Computed values

O interstitial in amorphous InGaZnO<sub>4</sub>, at a site where it rests at charge 0 as a peroxide ion, with O bonded to In at 2.15 Å, Ga at 2.20 Å, In at 2.30 Å, and O bonded to Ga at 1.95 Å, Zn at 2.13 Å, Fermi level at the conduction band minimum, against ½O2 / HSE06 (relaxed in HSE06) (remark: a learned potential made the glass; not checked against measurements, and a related check on crystals missed; one site in one model; includes a lasting rearrangement of the glass) / formation energy (charge -1): 0.85 eV / formation energy (charge -2): -0.59 eV
CH3NC(CH3)O adsorbed on Rh(111) / r²SCAN+rVV10//rev-vdW-DF2 (remark: the same calculation in rev-vdW-DF2 missed its lab check; the slab's lower magnetic state isn't used) / formation energy (against CH4(g), NH3(g), H2O(g) and H2(g)): 2.35 eV